Calculated properties

At the DFT (PBEsol) level, Cu4Zn2Si2S6TeSe (space group Pm) shows an average nearest-neighbor distance around Te (CN = 4) of 2.505 Å and an average nearest-neighbor distance around Se (CN = 4) of 2.369 Å. At the DFT (PBEsol) level, a (110) slab of Cs2KCrBr6 (cesium potassium chromium bromide) (space group Fm-3m) (film thickness 11.8 Å) shows an ionization potential (IP) of 5.36 eV. According to TASK, Cu3P (space group P63cm) has a DOS within ~0.4 eV of EF of 0.110 states/eV per atom. At the DFT (r2SCAN) level, a neutral Fe_Cr center in Cr2FeGaN (chromium iron gallium nitride) (space group P4/mmm) (supercell size: 30 atoms, reference: pure elements) (remark: doubtful: the cell may not be fully relaxed) shows an E_f of 0.26 eV. At the DFT (r2SCAN) level, In3Ga3P5As (space group P3m1) shows a calculated maximum bandgap in the neighbourhood of the Fermi energy of 1.022 eV and a calculated energy separation between the highest filled and lowest empty states of 1.022 eV. At the r2SCAN+SOC level, a neutral Sb-on-Cu antisite in PdCu4Sb (space group F-43m) (24-atom cell) shows a DOS within ~0.4 eV of EF of 0.268 states/eV per atom. According to SCAN, a neutral Va_N center (next to 3 Hf and 3 Nb) in HfNb2VN4 (hafnium niobium vanadium nitride) (space group P3m1) (supercell size: 32 atoms, reference: pure elements) (remark: doubtful: it includes the strain energy of another functional's geometry) has an E_f of 3.50 eV. At the EAM (force field) level, a (100) slab of intermetallic PdAu (space group Pmma) (film thickness 4.7 Å) shows a surface formation energy of 1.18 J m⁻².